Calculated properties

crystal	symmetry	case	functional	remark	result
Ba₂FeTaO₆	Fm3̄m, cubic	in the unit cell of Ba₂AlTaO₆	BLYP	-	calculated band gap 0.00 eV
Ga₂CO	I4̄2d, tetragonal	-	HSE06	-	density 5.716 g/cm³; mean distance to the nearest neighbour 1.969 Å; lattice constant a 4.551 Å; lattice constant c 9.394 Å; mean distance from the Ga site to its 4 nearest neighbours 1.993 Å
TiS3	Cmcm	-	PET-MAD-S 1.6+D3(BJ) (machine-learned potential)	-	lowest optical phonon at the zone centre (negative if imaginary) 72.26 cm⁻¹
TaNi₂Si₂	I4/mmm, tetragonal	in the unit cell of HfNi₂Si₂	HSE06	without LO-TO splitting	top optical phonon 524 cm-1